Computed values

In2Al3P5 [I-4m2], at 3 GPa by r²SCAN → average volume per atom 22 A^3/atom
Ag2AlInSeS3 [P1] by HSE06 → average volume per atom 24 A^3/atom
CuGeNO [Pmc21] by MACE-MPA-0 (machine-learned potential) → average volume per atom 14 A^3/atom
PtCd [P4/nmm] by PET-MAD-S 1.6 (machine-learned potential) → average volume per atom 18 A^3/atom
MgZn2In2O6 [R3m], under biaxial strain of -1% in the (11-20) plane by PBEsol → average volume per atom 13 A^3/atom
BeZn3Te4 [P-43m], +0.75% biaxial strain in the (111) plane by r²SCAN → average volume per atom 27 A^3/atom
GaSnSb [P-3m1], -3% uniaxial deformation along [1-100] by r²SCAN → average volume per atom 31 A^3/atom
ZnCd3Te4 [I-42m] by PBEsol → average volume per atom 32 A^3/atom